At the mBEEF level, ordered W0.5Mo0.5Se2 (space group Amm2) (remark: doubtful: it includes the strain energy of another functional's geometry) shows a ΔEf of -0.53 eV per atom.
According to DFT-PBEsol, Ta4Nb3W (space group P4/mmm) has a ΔEf of -0.02 eV per atom.
At the DFT-PBEsol level, PbZrSe3 (space group Pnma) shows a ΔEf of -0.99 eV per atom.
According to SCAN+rVV10, Cr2NiCu (space group P4/mmm) (remark: doubtful: it includes the strain energy of another functional's geometry) has a ΔEf of 0.18 eV per atom.